Formula, Space group, Case, Theory, Remark, Result
monoclinic Ga2O3, -, "defect pair of a Ti dopant on a Ga site and the H interstitial, 6-coordinate Ga site, mean Ga–O bond length 2.00 Å, spin-only moments 0 μB (charge +2) and 1 μB (charge +1), charge +1 in a higher-lying local minimum", HISS, the pair isn't bound at some charges; the host also self-traps holes; such values missed their lab check, "vertical emission energy for radiative capture of a hole by the defect in charge state +1 2.24 eV; vertical valence-band-to-defect transition energy, initial charge +2 4.60 eV"
tetragonal Nb4N3, I4/mmm, "vacancy-assisted Bi migration, Nb-site species + V_Nb pair, chemical-potential range cut off by elemental precipitation or spontaneous vacancies, stability against other compounds not imposed", PBEsol on r2SCAN geometries, the same calculation in r2SCAN missed its lab check; diffusion in real samples may be far faster, "activation energy of diffusion with equilibrium vacancies, Nb-rich 5.12 eV; activation energy of diffusion with equilibrium vacancies, N-rich 3.08 eV"
"bare NiSi(010), in the setting Pnma, whose b is the shortest axis", -, "surface Ni atom (bonded to 4 Si, and to W of the adsorbate; 0.1 Å above the adsorbate-free surface's top heavy atom) beside intact adsorbed W(NtBu)2(NMe2)2, coverage 0.44 per nm²", r2SCAN+rVV10, "the thin slab distorts; the surface is metastable, as it has a lower form; partly dissociated, with a bond stretched by over 18%", smallest bonded Ni–Si distance 2.23 angstrom; max. Ni-Si bond distance 2.33 angstrom; length of the Ni-W bond to the adsorbed species 2.53 angstrom
(10-10) α-quartz SiO2 bearing 7.6 vicinal OH groups per nm², -, "etch step (*O)3SiF + HF(g) → (*O)2SiF2 + *OH (HF breaking the Si-O back bond, with a neighbouring group of the surface as the proton's relay), cell area 1.31 nm²", transition-state theory on RPBE//r2SCAN+rVV10, r2SCAN+rVV10 missed its lab check on barriers, log10(r/s⁻¹) for barrier crossing per vacant site from the gas at 1 Torr and 25 °C -31.9; log10(r/s⁻¹) for barrier crossing per vacant site from the gas at 1 Torr and 250 °C -17.4; log10(r/s⁻¹) for barrier crossing per vacant site from the gas at 1 Torr and 600 °C -9.7; log₁₀ of the surface reaction rate constant k (s⁻¹) from the adsorbed state at 25 °C -25.8; log₁₀ of the surface reaction rate constant k (s⁻¹) from the adsorbed state at 250 °C -9.6
Rh(CH2CHCH2)(CO)2 adsorbed on Si-terminated MnP-type RhSi(011) (axes b < a < c) precovered with 7.6 Cl per nm², -, 1.58 nm² cell, r2SCAN+rVV10//rev-vdW-DF2, "a rough estimate, and no saddle", "penetration barrier through the adlayer, relative to the gas-phase molecule 0.25 eV"
"GaN(0001) at θ(F) = 0.75 ML with respect to top-layer Ga, with 5.7 × 10¹⁴ HF cm⁻² adsorbed", -, 1.05 nm² supercell, r2SCAN+rVV10, "a rebuilt layer, which a real surface needn't reach; the polar slab has an unscreened field", "mean Bader charge before the modification, lifted surface N bonded to 3 H of the added atoms -1.66 e; mean q_Bader(N) after modification, lifted surface N bonded to 3 added H atoms -1.22 e"
a-InGaZnO (In:Ga:Zn = 2:3:1), -, "O atom (bonded to 2 In and 1 Zn at 1.88 to 2.09 Å), pristine, quenched model 4", HSE06 on r2SCAN geometries, such values missed their lab check; a learned potential made the glass, C_Q(¹⁷O) 6.30 MHz
the reactant complex of the gas-phase abstraction Cu(P(CH3)3)Cp + NH2 → Cu(P(CH2)(CH3)2)Cp + NH3, -, doublet, ωB97M-V//ωB97X-D3(BJ), not checked against measurements, enthalpy change from the free reactants at 298 K -86.5 kJ/mol
AlN, -, "defect pair of a B dopant on an Al site and an O dopant on a N site, charge 0, spin 1/2, about Cs symmetry, nucleus: Al with 4 N at 1.89 to 1.92 Å, 3.11 Å from the atom with the most spin, mean of 2 alike", PBEsol on HSE06 geometries, -, quadrupole coupling constant C_Q(²⁷Al) 1.81 MHz; spin density integrated over the atom's Voronoi cell 0.015 electrons
Si2H6 adsorbed on Co/Si-terminated CoSi(100) precovered with 13.7 Si per nm², -, 1.17 nm² cell, r2SCAN+rVV10//rev-vdW-DF2, the same calculation in rev-vdW-DF2 missed its lab check on clean surfaces; the slab's lower magnetic state isn't used, E_ads (negative if bound) -0.39 eV
the aqueous oxidation of the Si-H bond of SiH(GeH3)(OH)-H (a cluster model of SiGe) by peracetic acid, -, "3 further explicit waters, etchant at 1 mol/L, multistep oxidation", ωB97M-V/SMD//B3LYP-D4, this method missed its lab check, Gibbs free energy of activation ΔG‡ at 25 °C for the greatest climb from the reactants or any previously reached minimum 105.9 kJ/mol; log10 of the Eyring rate constant per bond (s⁻¹) at 25 °C and 1 M etchant -5.8; log10 of the dilute-limit bimolecular TST rate constant per bond in M⁻¹ s⁻¹ at 25 °C -5.8
"Ta-terminated θ-TaN(0001) surface, free of adsorbates", -, "etch step CHF3(g) → CF (on 3 Ta) + F (on 1 Ta) + F (on 3 Ta) + H (on 1 Ta), where that H hasn't left its own atom, but only leans on the surface (CHF3 breaking its C-F bond), 0.89 nm² supercell", rev-vdW-DF2//r2SCAN+rVV10, "not checked against measurements; a structure isn't fully relaxed; its electronic state is in doubt; the surface is metastable, as it has a lower form", intrinsic activation energy (relative to the adsorbed reactant) 0.70 eV; saddle-point energy relative to the separated reactants 0.59 eV; activation barrier in the reverse direction 5.46 eV; max_(i<j) (E_j − E_i) along the reaction path 0.70 eV
monoclinic HfO2, P2_1/c, "defect pair of a W dopant on a Hf site and an O monovacancy, 3-fold Hf-coordinated O site, mean distance 2.08 Å, total magnetic moment 1 μB for q = +3 and 2 μB for q = +2", HSE, the spin is unsure; the pair isn't bound at some charges; the host also self-traps holes; such energies were too low in their lab check, "vertical emission energy for radiative capture of a hole by the defect in charge state +2 1.85 eV; vertical valence-band-to-defect transition energy, initial charge +3 3.95 eV"
amorphous HfO2 film on amorphous InGa3Zn2O8, -, In atom (bonded to 3 O at 2.08 to 2.15 Å and 1 N at 2.17 Å; bonded to the added N; 6.0 Å into the amorphous InGa3Zn2O8 from the other interface) at N on O's site with added H (charge 0; 4.9 Å into the amorphous InGa3Zn2O8 from the interface) in a stack, r2SCAN ΔSCF on HSE06 geometries, atoms' shifts narrowly missed their lab check; one small model of the interface; includes a wider rearrangement of the stack, XPS binding-energy shift of In 3d from the same atom's defect-free value -0.16 eV
a-InGaZnO (In:Ga:Zn = 10:1:1), -, "In atom (bonded to 6 O; 3.71 Å from the defect) at an O vacancy holding two H (charge 0; as two H on metals; the missing O was bonded to 2 In and 1 Ga; nearest metals In at 1.8 Å, In at 2.1 Å, Ga at 2.9 Å, In at 3.2 Å and In at 3.5 Å)", r²SCAN, not checked against measurements; a learned potential made the glass; with the core hole its sign may differ, In 1s XPS binding energy shift (initial-state approximation) referenced to the mean of all In sites in the defect-free film -0.19 eV; initial-state In 1s core-level binding energy shift relative to the same atom in the defect-free structure 0.27 eV
near-interface V_As plus O for Al2O3 on As-terminated In0.5Ga0.5As(001), -, "at a depth of 1.1 Å in In0.5Ga0.5As, measured from interface 1 between its upper As-terminated (001) face and Al2O3", r²SCAN, one site in one model; one charge is only metastable; includes a wider rearrangement of the stack; the same calculation in HSE06 missed its lab check, "E(+1/-1) − E_V, with E_V of In0.5Ga0.5As 0.20 eV; E(0/-1) − E_V, with E_V of In0.5Ga0.5As -0.35 eV"